DFT results

Ni-site Na in amorphous Ni₆₀Nb₄₀, arithmetic mean over sites by r2SCAN (remark: not checked against measurements; a learned potential made the glass; only 2 sites gave a value) -> substitution energy relative to bulk Na and bulk Ni 3.24 eV